crystal & symmetry & system & functional & result \\
\hline
Hf-Fe-Pd compound HfFe4Pd & No. 216 & +4.5% [110]/[001] shear strain & MACE-MPA-0 (machine-learned potential) & energy relative to the unstrained cell 8.336 meV/atom; shear stress 4.283 GPa \\
CaMg3Ta2N6 (calcium magnesium tantalum nitride) & No. 1 & lattice fixed to that of CaMg3As2N6 & r2SCAN & mean distance to the nearest neighbour 1.953 Å; mean distance from the Ta site to its 4 nearest neighbours 1.921 Å \\